Compound & Symmetry & System & Functional & Remark & Result \\
\hline
InSc2YN4 & #66 & - & PBE & - & hole eff. mass (directional harmonic avg.) 0.369 m0 \\
Sb10Te3 & #166 & (0001) in-plane biaxial strain of +3%, no out-of-plane cell relaxation & PBEsol & - & mean nearest-neighbor separation 3.011 Å; shortest Te nearest-neighbour distance 3.050 Å; longest Te–neighbour distance in the first coordination sphere 3.497 Å \\
NiPtCoFe & #47 & - & PBEsol & - & longest Pt–neighbour distance in the first coordination sphere 2.578 Å \\
Cs2NaAuCl6 & I4/mmm & at 3 GPa & PBE & - & relative volume change -15.02 % \\
PtSSe & #8 & Cm configuration & LDA & doubtful: it includes the strain energy of another functional's geometry & ΔH_f -0.47 eV atom⁻¹ \\
MnPdPtCo & #47 & -2.4% [010] uniaxial strain & PBE & - & mean density of states in a window of roughly ±0.4 eV centred on E_F 1.024 states/eV per atom; largest local spin magnetic moment μ_spin 3.532 Bohr magnetons; strain energy per atom 3.554 meV/atom; axial stress under uniaxial loading (tensile positive) -3.335 GPa \\
Mg2Pt & #225 & - & PBEsol & without LO-TO splitting & ω_max(Γ) 279 1/cm \\
HfZrCN & P3m1 & +2.4% uniaxial strain along [1-100] & r2SCAN & - & mean density of states in a window of roughly ±0.2 eV centred on E_F 0.294 states/eV per atom; Fermi velocity averaged over the Fermi surface 5.419 10⁵ m/s; strain energy per atom 8.989 meV/atom; axial stress under uniaxial loading (tensile positive) 9.755 GPa \\